Relaxed structures from a DFT study of the reaction CN* → C* + N* on Mo(321) precovered with 9.0 C per nm²

They can include metastable forms and reference structures, such as a clean host or a free molecule. Learned potentials proposed many of the starting structures, and made any amorphous part.

A slab (C10Mo66), relaxed in rev-vdW-DF2 with the first 30 atoms held:
76
Lattice="9.9571 0 0 -1.9914 11.1768 0 0 0 25" pbc="T T F"
Mo 0 0 6
Mo 7.966 1.863 6
Mo 5.974 3.726 6
Mo 3.983 5.588 6
Mo 1.991 7.451 6
Mo 0 9.314 6
Mo 2.987 0.532 6.841
Mo 0.996 2.395 6.841
Mo 8.961 4.258 6.841
Mo 6.97 6.121 6.841
Mo 4.978 7.983 6.841
Mo 2.987 9.846 6.841
Mo 5.974 1.065 7.683
Mo 3.983 2.927 7.683
Mo 1.991 4.79 7.683
Mo 0 6.653 7.683
Mo 7.966 8.516 7.683
Mo 5.974 10.379 7.683
Mo 8.961 1.597 8.525
Mo 6.97 3.46 8.525
Mo 4.978 5.322 8.525
Mo 2.987 7.185 8.525
Mo 0.996 9.048 8.525
Mo -0.996 10.911 8.525
Mo 3.983 0.266 9.366
Mo 1.991 2.129 9.366
Mo 0 3.992 9.366
Mo 7.966 5.854 9.366
Mo 5.974 7.717 9.366
Mo 3.983 9.58 9.366
Mo 6.919 10.12 10.133
Mo 6.961 0.757 10.196
Mo 4.986 2.648 10.223
Mo 3.02 4.523 10.175
Mo 0.968 6.423 10.213
Mo -1.025 8.242 10.178
Mo 7.994 3.182 11.043
Mo 4.037 6.897 11.006
Mo 0.063 10.635 10.98
Mo 6.021 5.027 11.115
Mo 2.032 8.78 11.084
Mo 0.104 1.383 11.153
Mo 3.079 1.774 11.848
Mo 1.026 3.817 11.775
Mo -0.955 5.546 12.032
Mo 6.993 7.395 11.982
Mo 4.982 9.235 11.999
Mo 2.982 11.109 12.021
Mo 7.904 9.969 12.512
Mo 7.896 0.493 12.734
Mo 6.102 2.283 12.698
Mo 2.052 6.19 12.688
Mo -0.086 8.123 12.721
Mo 3.958 4.116 12.841
C -0.076 0.985 13.332
Mo 8.855 2.947 13.484
Mo 4.688 6.844 13.495
C 2.117 4.311 13.635
Mo 6.641 4.783 13.74
Mo 0.477 10.597 13.688
Mo 2.486 8.659 13.779
Mo 1.515 2.302 13.881
C 2.447 10.734 14.189
C 8.636 4.823 14.297
C 6.574 6.818 14.264
C 0.956 7.071 14.284
C 4.492 8.761 14.258
Mo 4.069 1.643 14.432
C 5.277 3.341 14.357
Mo 6.571 8.875 14.375
C -1.214 9.254 14.386
Mo 8.593 6.926 14.468
Mo 4.398 10.765 14.499
Mo 0.624 5.06 14.686
Mo 0.285 0.022 15.032
C 2.105 0.879 15.224
